With r²SCAN+SOC, we obtain for hole carriers in Ca2BN2Cl [Pnma] a (PF/τ)_max (600 K) of 19 ×10¹⁰ W/(m K² s) and a (PF/τ)_max (900 K) of 19 ×10¹⁰ W/(m K² s).

Calculations on hole carriers in Si [Ia-3] with HSE06+SOC yield a (PF/τ)_max (300 K, abs(S) ≥ 100 μV/K) of 5.8 ×10¹⁰ W/(m K² s) and a (PF/τ)_max (600 K, abs(S) ≥ 100 μV/K) of 19 ×10¹⁰ W/(m K² s).

Calculations on holes in Ag2SiS3 [P21/c] with HSE06+SOC yield a (PF/τ)_max (900 K) of 19 ×10¹⁰ W/(m K² s).

Calculations on hole carriers in NaZnSO4F [C2/c] with HSE06+SOC yield a (PF/τ)_max (300 K) of 13 ×10¹⁰ W/(m K² s), a (PF/τ)_max (600 K) of 20 ×10¹⁰ W/(m K² s) and a (PF/τ)_max (900 K) of 21 ×10¹⁰ W/(m K² s).

Calculations on hole carriers in SnRb4O4 [P-1] with HSE06+SOC (remark: The holes are so heavy that they may hop rather than move in bands, which the calculation assumes) yield a (PF/τ)_max (600 K) of 5.7 ×10¹⁰ W/(m K² s) and a (PF/τ)_max (900 K) of 5.6 ×10¹⁰ W/(m K² s).

With HSE06, we obtain for hole carriers in type-II clathrate Ge [Fd-3m] a (PF/τ)_max (300 K) of 23 ×10¹⁰ W/(m K² s), a (PF/τ)_max (600 K) of 46 ×10¹⁰ W/(m K² s) and a (PF/τ)_max (900 K) of 62 ×10¹⁰ W/(m K² s).

Calculations on electrons in Bi2Sn3Se6 [R-3m] with HSE06+SOC yield a (PF/τ)_max (300 K, abs(S) ≥ 100 μV/K) of 2.3 ×10¹⁰ W/(m K² s) and a (PF/τ)_max (600 K, abs(S) ≥ 100 μV/K) of 4.5 ×10¹⁰ W/(m K² s).

Calculations on free carriers (electrons) in Ge3TeSe2 [P3m1] with r²SCAN+SOC (remark: The undoped crystal's own electrons and holes change the coefficient by 10 μV/K or more up to 10¹⁸ per cm³ at 600 K and up to 10¹⁹ at 900 K, and the second set's often at heavier doping and lower temperature too. Those values hang on the gap, and on giving electrons and holes the same relaxation time. r2SCAN usually makes a gap too narrow. HSE06 gives these bands a gap of 0.55 eV) yield a (PF/τ)_max (600 K, abs(S) ≥ 100 μV/K) of 45 ×10¹⁰ W/(m K² s).